DFT results

Calculations on Cd incorporated on the Zn sublattice (CdZn) (site 2 of 2) in O7Sn2Zn3 [Cmc21] (1/12 substitution) with PBEsol yield a substitution energy of 0.80 eV.
With r2SCAN, we obtain for the AlMg2Pd4Y(11-20) surface [R-3m] (11.3-Å-thick slab) a mean distance to the nearest neighbour of 2.645 Å, a distance between the film's outermost nuclei of 9.352 Å and a shortest distance between two atoms of 2.565 Å.
Calculations on LaN2W [C2/m] with LDA yield a density of states within about 0.4 eV of the Fermi level of 0.336 states/eV per atom.
With PBEsol, we obtain for Cu4O4SSe3Y4 [I4mm] a formation energy of -2.04 eV per atom.
Calculations on Li incorporated on the Mg sublattice (LiMg) in Ga3MgPt [I4mm] (x_Li = 20%) with MS-PBEl yield a density of states within about 0.4 eV of the Fermi level of 0.361 states/eV per atom.
Calculations on a (100)-oriented slab of AlIr4 (≈9-Å-thick layer, film plane {310} in the underlying cubic frame, outermost Ir exchanged for Pt) with BEEF-vdW yield a density of states within about 0.2 eV of the Fermi level of 0.839 states/eV per atom.
Calculations on the GeO8TiZr2(100) surface [Cmmm] (9.9-Å-thick slab) with HSE06 yield a mean distance to the nearest neighbour of 1.898 Å, a distance between the film's outermost nuclei of 9.152 Å and a shortest distance between two atoms of 1.787 Å.
Calculations on the Ca2O4Zr(010) surface [Pbam] (9.8-Å-thick slab) with SCAN+rVV10 (remark: doubtful: it includes the strain energy of another functional's geometry) yield a surface energy of 1.44 J/m².
With r2SCAN, we obtain for the In6Y(100) surface [P4/nbm] (9.8-Å-thick slab) a density of states within about 0.2 eV of the Fermi level of 0.479 states/eV per atom.
Calculations on a sheet of TeSe2 with PBEsol yield an electron affinity of 5.09 eV.
Calculations on the Ge2Sc(100) surface [Cmcm] (7.7-Å-thick slab) with optB86b-vdW yield a work function of 3.48 eV.
With rVV10, we obtain for a sheet of 4H-AgI [P63mc] (1 layer) a cleavage energy of 0.30 J/m².
Calculations on the NdSe2Tl(11-20) surface [R-3m] (4.2-Å-thick slab) with PBEsol+SOC (remark: not the ground state) yield a surface energy of 0.49 J/m².
With HSE06, we obtain for a neutral C interstitial (C_i) in AlTi2Zn [P4/mmm] (32 atoms per supercell, pure elements as reference) (remark: doubtful: it includes the strain energy of another functional's geometry) a formation energy of -0.96 eV.
With HSE06, we obtain for a neutral O vacancy (VO) (site 1 of 4) in As2CuMg2O8 [P-1] (supercell size: 26 atoms) a calculated gap between filled and empty levels of 3.104 eV, a net spin moment of the cell of 2 μB and a largest spin moment on one atom of 0.765 μB.
With HSE06, we obtain for Mg2Ge2SbAs2P [C2] a calculated band gap of 1.46 eV.
Calculations on Ta incorporated on the Ti sublattice (TaTi) (site 1 of 3) in GeTi5 [C2/m] (1/30 substitution) with PBEsol yield a density of states within about 0.4 eV of the Fermi level of 1.274 states/eV per atom.
Calculations on AuCsSSe2 [C2/c] with PET-OMat-S (machine-learned potential) (remark: without LO-TO splitting) yield a highest zone-center phonon frequency of 329 cm⁻¹.
With r2SCAN, we obtain for the Co3Ni4V(100) surface [I4/mmm] (5.2-Å-thick slab) (remark: doubtful: the cells may be in different spin or electronic states, so their differences needn't come from the stated change) a surface energy of 2.67 J/m².
With r2SCAN+D3(BJ), we obtain for IrPt2S6 [C2/m] a density of states within about 0.2 eV of the Fermi level of 0.412 states/eV per atom.
With PBEsol, we obtain for the B2NP(110) surface [Pmc21] (7.5-Å-thick slab) a surface energy of 0.63 J/m².
With EV93, we obtain for the (110) surface of LiTaIrAl [F-43m] (19.4 Å film) a work function of 3.35 eV.
With HSE06, we obtain for the CdO(110) surface [Pm-3n] (8.8-Å-thick slab) a surface energy of 0.53 J/m². In experiments on CdO (Fm-3m), the mean surface energy is 0.5 J/m² (rough surface enthalpy from heat of dissolution of powder, heat of solution calorimetry).
With r2SCAN+rVV10, we obtain for B2Ni3Pt2 [C2/m] a density of states within about 0.2 eV of the Fermi level of 0.452 states/eV per atom.